Calculated properties

PET-OMat-S (machine-learned potential) gives wolframite-type ScTaO4 in P2/c (+1.6% biaxial strain in the (100) plane, other dimensions held) an energy relative to the unstrained cell of 7.089 meV/atom and a mean in-plane stress, positive in tension of 5.747 GPa.
MACE-MPA-0 (machine-learned potential) predicts that Hf2WTi2C5 in R3m (+1.5% uniaxial strain along [1-100]) has an energy relative to the unstrained cell of 3.224 meV/atom and a uniaxial stress, positive in tension of 6.136 GPa.
PBEsol predicts that Ga3AlP4 in R3m (+6.75% shear strain between [1-100] and [11-20]) has an energy relative to the unstrained cell of 15.97 meV/atom and a shear stress of 3.744 GPa.
PBE gives PbCdSeTe in R3m ((10-10)-plane biaxial strain: -1.2%) an energy relative to the unstrained cell of 1.991 meV/atom and a mean in-plane stress, positive in tension of -0.863 GPa.
PET-OMat-S (machine-learned potential) gives SnGe2SeTe2 in P3m1 (+3.6% shear strain between [0001] and [1-100]) an energy relative to the unstrained cell of 2.368 meV/atom and a shear stress of 0.715 GPa.
PBEsol predicts that RbAgO in I4/mmm (-1% biaxial strain in the (100) plane) has an energy relative to the unstrained cell of 0.894 meV/atom and a mean in-plane stress, positive in tension of -0.537 GPa.
GFN1-xTB (tight binding) predicts that Ga8SnGeO16 in P-1 (-2% biaxial strain in the (010) plane) has an energy relative to the unstrained cell of 5.210 meV/atom and a mean in-plane stress, positive in tension of -3.610 GPa.
PET-OMat-S (machine-learned potential) predicts that Heusler MnNi2Ge in Fm-3m (+3% uniaxial strain along [001]) has an energy relative to the unstrained cell of -0.381 meV/atom and a uniaxial stress, positive in tension of -0.321 GPa.
SevenNet-0 (machine-learned potential) predicts that Ta2CN in P-6m2 (-1.2% uniaxial strain parallel to [0001]) has an energy relative to the unstrained cell of 2.707 meV/atom and a uniaxial stress, positive in tension of -6.447 GPa.
r²SCAN predicts that In8P3As5 in Pm ((001)-plane biaxial strain: -1%) has an energy relative to the unstrained cell of 2.354 meV/atom and a mean in-plane stress, positive in tension of -1.360 GPa.
PET-OMAD-S (machine-learned potential) gives SnAl2 in Immm ((010)-plane biaxial strain: -0.8%) an energy relative to the unstrained cell of 0.703 meV/atom and a mean in-plane stress, positive in tension of -0.691 GPa.
PBE predicts that HfTi3O8 in P-4m2 (strained +6.75% in shear between [110] and [001]) (remark: doubtful: the cells may differ in a second way, such as a distortion that only some of them made, so their differences needn't come from the stated change) has an energy relative to the unstrained cell of 6.425 meV/atom.